[DFT-PBEsol] Rh in Fm-3m, Co migration by the vacancy mechanism, path: the lowest for long-range travel, on Rh's site, paired with a vacancy of Rh (remark: this method missed its lab check): activation volume for migration (positive when the barrier increases with pressure) = 2.1 Å^3, strain derivative of the migration barrier for biaxial strain in the (111) plane (tensile positive), minimum over orientations = -73 meV/%, highest slope of migration energy vs. tensile biaxial strain in the (111) plane among hop orientations = -48 meV/%, (∂Em/∂ε)_min over orientations, uniaxial stress along [100], tension positive = -109 meV/%, largest (most positive) strain coefficient of the migration energy among orientations, under uniaxial tension along [100] = 31 meV/%
[DFT-r2SCAN] fcc Ir in Fm-3m, Ga migration by the vacancy mechanism, path: the lowest for long-range travel, on Ir's site, paired with a vacancy of Ir (remark: the same calculation in PBEsol missed its lab check): activation volume for migration (positive when the barrier increases with pressure) = 2.5 Å^3, strain derivative of the migration barrier for biaxial strain in the (111) plane (tensile positive), minimum over orientations = -157 meV/%, highest slope of migration energy vs. tensile biaxial strain in the (111) plane among hop orientations = -60 meV/%, (∂Em/∂ε)_min over orientations, uniaxial stress along [100], tension positive = -143 meV/%, largest (most positive) strain coefficient of the migration energy among orientations, under uniaxial tension along [100] = 33 meV/%
[DFT-PBEsol] diamond cubic Si, diffusion of interstitial zinc, path: the lowest for long-range travel, charge 0 (remark: the same calculation in r2SCAN missed its lab check): activation volume for migration (positive when the barrier increases with pressure) = 1.7 Å^3, slope of migration energy vs. tensile biaxial strain in the (001) plane = -12 meV/%, (∂Em/∂ε)_min over orientations, uniaxial stress along [110], tension positive = -59 meV/%, largest (most positive) strain coefficient of the migration energy among orientations, under uniaxial tension along [110] = 48 meV/%
[DFT-HSE06] zinc-blende Si₀.₅Ge₀.₅ in F-43m, cubic, diffusion of interstitial lithium, an ordered alloy, path: the lowest for long-range travel, charge +1 (remark: a rival form or path lies close; not checked against measurements): activation volume for migration (positive when the barrier increases with pressure) = 2.9 Å^3, slope of migration energy vs. tensile biaxial strain in the (001) plane = -20 meV/%, (∂Em/∂ε)_min over orientations, uniaxial stress along [110], tension positive = -20 meV/%, largest (most positive) strain coefficient of the migration energy among orientations, under uniaxial tension along [110] = 1 meV/%
[DFT-HSE06] wurtzite AlN, diffusion of interstitial zinc, path: the lowest for long-range travel within one plane, charge +2 (remark: a rival form or path lies close; not checked against measurements): activation volume for migration (positive when the barrier increases with pressure) = 3.0 Å^3, slope of migration energy vs. tensile biaxial strain in the (001) plane = 59 meV/%, (∂Em/∂ε)_min over orientations, uniaxial stress along [100], tension positive = 19 meV/%, largest (most positive) strain coefficient of the migration energy among orientations, under uniaxial tension along [100] = 24 meV/%
[DFT-PBEsol] β-Si3N4 in P63/m, B migration by the interstitial mechanism, path: the lowest for long-range travel along one line, charge -1 (remark: a rival form or path lies close; not checked against measurements): activation volume for migration (positive when the barrier increases with pressure) = 3.9 Å^3, slope of migration energy vs. tensile biaxial strain in the (001) plane = -432 meV/%, (∂Em/∂ε)_min over orientations, uniaxial stress along [100], tension positive = -215 meV/%, largest (most positive) strain coefficient of the migration energy among orientations, under uniaxial tension along [100] = -44 meV/%
[DFT-HSE06] cubic C in Fd-3m, cubic, diffusion of interstitial silver, path: the lowest for long-range travel, charge +1 (remark: the same calculation in r2SCAN missed its lab check): activation volume for migration (positive when the barrier increases with pressure) = -0.5 Å^3, slope of migration energy vs. tensile biaxial strain in the (001) plane = 26 meV/%, (∂Em/∂ε)_min over orientations, uniaxial stress along [110], tension positive = -276 meV/%, largest (most positive) strain coefficient of the migration energy among orientations, under uniaxial tension along [110] = 284 meV/%
[DFT-PBEsol] body-centered cubic Ta, tantalum vacancy (V_Ta) diffusion, path: a nearest-neighbour hop (remark: this method missed its lab check): activation volume for migration (positive when the barrier increases with pressure) = 0.4 Å^3, strain derivative of the migration barrier for biaxial strain in the (110) plane (tensile positive), minimum over orientations = -50 meV/%, highest slope of migration energy vs. tensile biaxial strain in the (110) plane among hop orientations = 42 meV/%, change in migration barrier per unit tensile strain, uniaxial stress along [100] = -1 meV/%
[DFT-HSE06] cubic BAs, diffusion of interstitial nitrogen, path: the lowest for long-range travel, charge -1 (remark: a rival form or path lies close; not checked against measurements): activation volume for migration (positive when the barrier increases with pressure) = 1.0 Å^3, strain derivative of the migration barrier for biaxial strain in the (001) plane (tensile positive), minimum over orientations = -32 meV/%, highest slope of migration energy vs. tensile biaxial strain in the (001) plane among hop orientations = -6 meV/%, (∂Em/∂ε)_min over orientations, uniaxial stress along [110], tension positive = -126 meV/%, largest (most positive) strain coefficient of the migration energy among orientations, under uniaxial tension along [110] = 94 meV/%
[DFT-r2SCAN] bixbyite In₂O₃, vacancy-assisted diffusion of substitutional carbon on oxygen sites, path: the lowest for long-range travel, charge 0 (remark: depends on the cell's size; a rival form or path lies close; not checked against measurements): activation volume for migration (positive when the barrier increases with pressure) = 1.7 Å^3, strain derivative of the migration barrier for biaxial strain in the (001) plane (tensile positive), minimum over orientations = -191 meV/%, highest slope of migration energy vs. tensile biaxial strain in the (001) plane among hop orientations = 103 meV/%, (∂Em/∂ε)_min over orientations, uniaxial stress along [110], tension positive = -91 meV/%, largest (most positive) strain coefficient of the migration energy among orientations, under uniaxial tension along [110] = 64 meV/%
[DFT-r2SCAN] alpha-Ti in P63/mmc, Ru migration by the vacancy mechanism, path: the lowest for long-range travel, on Ti's site, paired with a vacancy of Ti (remark: a rival form or path lies close; the same calculation in PBEsol missed its lab check): activation volume for migration (positive when the barrier increases with pressure) = 0.0 Å^3, slope of migration energy vs. tensile biaxial strain in the (001) plane = 9 meV/%, (∂Em/∂ε)_min over orientations, uniaxial stress along [100], tension positive = -29 meV/%, largest (most positive) strain coefficient of the migration energy among orientations, under uniaxial tension along [100] = 47 meV/%
[RPBE] cubic Ni in Fm-3m, cubic, vacancy-assisted diffusion of substitutional aluminum on nickel sites, path: the lowest for long-range travel (remark: a rival form or path lies close; this method missed its lab check): activation volume for migration (positive when the barrier increases with pressure) = 1.9 Å^3, strain derivative of the migration barrier for biaxial strain in the (111) plane (tensile positive), minimum over orientations = -31 meV/%, highest slope of migration energy vs. tensile biaxial strain in the (111) plane among hop orientations = -29 meV/%, (∂Em/∂ε)_min over orientations, uniaxial stress along [100], tension positive = -78 meV/%, largest (most positive) strain coefficient of the migration energy among orientations, under uniaxial tension along [100] = 36 meV/%
[DFT-HSE06] baddeleyite-type HfO₂, diffusion of interstitial zirconium, path: the lowest for long-range travel along one line, charge +2 (remark: a rival form or path lies close; not checked against measurements): activation volume for migration (positive when the barrier increases with pressure) = 10.2 Å^3, slope of migration energy vs. tensile biaxial strain in the (001) plane = -89 meV/%, change in migration barrier per unit tensile strain, uniaxial stress along [100] = -21 meV/%
[DFT-PBEsol] fluorite-type CoSi₂ in Fm-3m, cubic, vacancy-assisted diffusion of substitutional boron on silicon sites, path: the lowest for long-range travel (remark: a rival form or path lies close; not checked against measurements): activation volume for migration (positive when the barrier increases with pressure) = 2.1 Å^3, strain derivative of the migration barrier for biaxial strain in the (001) plane (tensile positive), minimum over orientations = -89 meV/%, highest slope of migration energy vs. tensile biaxial strain in the (001) plane among hop orientations = 22 meV/%, (∂Em/∂ε)_min over orientations, uniaxial stress along [100], tension positive = -32 meV/%, largest (most positive) strain coefficient of the migration energy among orientations, under uniaxial tension along [100] = 37 meV/%
[DFT-r2SCAN] W in Im-3m, Ti migration by the vacancy mechanism, path: the lowest for long-range travel, on W's site, paired with a vacancy of W (remark: a rival form or path lies close; the same calculation in PBEsol missed its lab check): activation volume for migration (positive when the barrier increases with pressure) = 1.2 Å^3, strain derivative of the migration barrier for biaxial strain in the (110) plane (tensile positive), minimum over orientations = -87 meV/%, highest slope of migration energy vs. tensile biaxial strain in the (110) plane among hop orientations = 33 meV/%, (∂Em/∂ε)_min over orientations, uniaxial stress along [100], tension positive = -15 meV/%, largest (most positive) strain coefficient of the migration energy among orientations, under uniaxial tension along [100] = -4 meV/%
[DFT-HSE06] wurtzite GaN in P6₃mc, hexagonal, vacancy-assisted diffusion of substitutional sulfur on nitrogen sites, path: the lowest for long-range travel within one plane, charge +2 (remark: the pair may not be bound; a rival form or path lies close; not checked against measurements): activation volume for migration (positive when the barrier increases with pressure) = 2.8 Å^3, slope of migration energy vs. tensile biaxial strain in the (001) plane = -112 meV/%, (∂Em/∂ε)_min over orientations, uniaxial stress along [100], tension positive = -108 meV/%, largest (most positive) strain coefficient of the migration energy among orientations, under uniaxial tension along [100] = 62 meV/%
[DFT-r2SCAN] A-La₂O₃, vacancy-assisted diffusion of substitutional magnesium on lanthanum sites, path: the lowest for long-range travel within one plane, charge -4 (remark: the pair may not be bound; a rival form or path lies close; not checked against measurements): activation volume for migration (positive when the barrier increases with pressure) = 4.7 Å^3, slope of migration energy vs. tensile biaxial strain in the (001) plane = 110 meV/%, (∂Em/∂ε)_min over orientations, uniaxial stress along [100], tension positive = -10 meV/%, largest (most positive) strain coefficient of the migration energy among orientations, under uniaxial tension along [100] = 51 meV/%
[DFT-PBEsol] Cu in Fm-3m, Co migration by the vacancy mechanism, path: the lowest for long-range travel, on Cu's site, paired with a vacancy of Cu (remark: a rival form or path lies close; this method missed its lab check): activation volume for migration (positive when the barrier increases with pressure) = 2.1 Å^3, strain derivative of the migration barrier for biaxial strain in the (111) plane (tensile positive), minimum over orientations = -32 meV/%, highest slope of migration energy vs. tensile biaxial strain in the (111) plane among hop orientations = -25 meV/%, (∂Em/∂ε)_min over orientations, uniaxial stress along [100], tension positive = -70 meV/%, largest (most positive) strain coefficient of the migration energy among orientations, under uniaxial tension along [100] = 29 meV/%
[DFT-HSE06] diamond-cubic Ge in Fd-3m, Zn migration by the interstitial mechanism, path: the lowest for long-range travel, charge +2 (remark: the same calculation in r2SCAN missed its lab check): activation volume for migration (positive when the barrier increases with pressure) = 4.0 Å^3, slope of migration energy vs. tensile biaxial strain in the (001) plane = -24 meV/%, (∂Em/∂ε)_min over orientations, uniaxial stress along [110], tension positive = -17 meV/%, largest (most positive) strain coefficient of the migration energy among orientations, under uniaxial tension along [110] = -7 meV/%
[DFT-PBEsol] 4H-SiC, diffusion of interstitial germanium, path: the lowest for long-range travel within one plane, charge 0 (remark: a rival form or path lies close; not checked against measurements): activation volume for migration (positive when the barrier increases with pressure) = -3.8 Å^3, slope of migration energy vs. tensile biaxial strain in the (001) plane = 124 meV/%, (∂Em/∂ε)_min over orientations, uniaxial stress along [100], tension positive = -55 meV/%, largest (most positive) strain coefficient of the migration energy among orientations, under uniaxial tension along [100] = 181 meV/%
[DFT-PBEsol] rutile GeO₂, diffusion of interstitial fluorine, path: the lowest for long-range travel along one line, charge +1 (remark: a rival form or path lies close; not checked against measurements): activation volume for migration (positive when the barrier increases with pressure) = -1.7 Å^3, slope of migration energy vs. tensile biaxial strain in the (001) plane = 20 meV/%, (∂Em/∂ε)_min over orientations, uniaxial stress along [100], tension positive = -6 meV/%, largest (most positive) strain coefficient of the migration energy among orientations, under uniaxial tension along [100] = 16 meV/%
[DFT-PBEsol] alpha-quartz SiO₂, diffusion of interstitial hydrogen, path: the lowest for long-range travel along one line, charge -1 (remark: a rival form or path lies close; not checked against measurements): activation volume for migration (positive when the barrier increases with pressure) = -4.5 Å^3, slope of migration energy vs. tensile biaxial strain in the (001) plane = 31 meV/%, (∂Em/∂ε)_min over orientations, uniaxial stress along [100], tension positive = 12 meV/%, largest (most positive) strain coefficient of the migration energy among orientations, under uniaxial tension along [100] = 16 meV/%
[RPBE] B1 TaC, diffusion of interstitial boron, path: the lowest for long-range travel (remark: a rival form or path lies close; not checked against measurements): activation volume for migration (positive when the barrier increases with pressure) = 2.9 Å^3, strain derivative of the migration barrier for biaxial strain in the (001) plane (tensile positive), minimum over orientations = -224 meV/%, highest slope of migration energy vs. tensile biaxial strain in the (001) plane among hop orientations = -24 meV/%, (∂Em/∂ε)_min over orientations, uniaxial stress along [100], tension positive = -95 meV/%, largest (most positive) strain coefficient of the migration energy among orientations, under uniaxial tension along [100] = 75 meV/%
[DFT-r2SCAN] Mo in Im-3m, Pt migration by the vacancy mechanism, path: the lowest for long-range travel, on Mo's site, paired with a vacancy of Mo (remark: a rival form or path lies close; the same calculation in PBEsol missed its lab check): activation volume for migration (positive when the barrier increases with pressure) = 0.5 Å^3, strain derivative of the migration barrier for biaxial strain in the (110) plane (tensile positive), minimum over orientations = -81 meV/%, highest slope of migration energy vs. tensile biaxial strain in the (110) plane among hop orientations = 26 meV/%, (∂Em/∂ε)_min over orientations, uniaxial stress along [100], tension positive = -53 meV/%, largest (most positive) strain coefficient of the migration energy among orientations, under uniaxial tension along [100] = 20 meV/%